Computed values

DFT-PBEsol predicts that the W_n cluster (n = 2) on silylated α-cristobalite SiO2(101) (OSiMe3 coverage 2.4 nm⁻², OH coverage 2.4 nm⁻²) (best structure from the search, no reaction with the substrate) (remark: the same calculation in r2SCAN+rVV10 missed its lab check; may include a change of the surface itself; an atom lies within the surface; rests on an intact structure that is metastable against reacting with the surface) has a binding energy per atom against isolated adatoms (positive if bound) of 2.98 eV, an energy to detach one atom as an isolated adatom of 5.97 eV, an energy per atom relative to the bulk metal of 5.80 eV and a binding energy per atom against free atoms (positive if bound) of 3.34 eV.
DFT-PBEsol predicts that a cluster of 6 Re atoms on pristine, unpassivated wurtzite ZnO(10-10) (best structure from the search, no reaction with the substrate) (remark: the same calculation in r2SCAN+rVV10 missed its lab check; a larger cell may hold a lower, longer shape; rests on an intact structure that is metastable against reacting with the surface; a cluster reacted with the surface in this method) has a binding energy per atom against isolated adatoms (positive if bound) of 3.97 eV, an energy to detach one atom as an isolated adatom of 4.73 eV, an energy per atom relative to the bulk metal of 2.76 eV, a binding energy per atom against free atoms (positive if bound) of 6.03 eV and an energy to split into adsorbed clusters of 3 and 3 atoms of 6.21 eV.
r²SCAN+rVV10 gives a 2-atom Pt cluster on bare C54 TiSi2, (001) face (lowest-energy motif found, surface reactions not excluded) (remark: this method missed its lab check; may include a change of the surface itself; it reacts with the surface, and a lower structure may well be missing; the thin slab distorts; the surface is metastable, as it has a lower form) a binding energy per atom against isolated adatoms (positive if bound) of 0.24 eV, an energy per atom relative to the bulk metal of -1.00 eV and a binding energy per atom against free atoms (positive if bound) of 7.11 eV.
DFT-PBEsol gives a 5-atom Zn cluster on 4H-SiC(0001), with one H on each top Si atom (lowest form found, unreacted with the surface) (remark: the same calculation in r2SCAN+rVV10 missed its lab check; a larger cell may hold a lower, longer shape) a binding energy per atom against isolated adatoms (positive if bound) of 0.37 eV, an energy to detach one atom as an isolated adatom of 0.35 eV, an energy per atom relative to the bulk metal of 1.17 eV, a binding energy per atom against free atoms (positive if bound) of 0.42 eV and an energy to split into adsorbed clusters of 3 and 2 atoms of 0.97 eV.
HSE06+D3(BJ)//r²SCAN+rVV10 predicts that a 2-atom Pd cluster on bare Ge(100), with buckled dimers (p(2×2)) (lowest form found, including any reaction with the surface) (remark: the same calculation in r2SCAN+rVV10 missed its lab check; an atom lies within the surface; the lowest form lies wholly beneath the top layer; it reacts with the surface, and a lower structure may well be missing) has a binding energy per atom against isolated adatoms (positive if bound) of -0.05 eV and a binding energy per atom against free atoms (positive if bound) of 3.76 eV.